Computed values

## t-phase HfO2 (space group P42/nmc) with 6.25 cation% Si, clamped to the polar phase's (111) plane at -3% biaxial strain, in its own lowest orientation, one quasi-random Hf30Si2O64 cell
r²SCAN+rVV10 results
remark: the tetragonal cell is distorted, and is tetragonal only on average
mean Born effective charge of Si: 3.91 e
mean Born effective charge of Hf: 5.13 e
mean Born effective charge of O: -2.53 e

## wurtzite Al0.75Sc0.25N with 2.08% Zn and 2.08% Si on the cation sublattice, stress-free, one quasi-random Al34Sc12SiZnN48 cell
r²SCAN+rVV10 results
mean Born effective charge of Si (perpendicular to c): 3.21 e
mean Born effective charge of Si (along c): 3.41 e
mean Born effective charge of N (perpendicular to c): -2.70 e
mean Born effective charge of N (along c): -2.86 e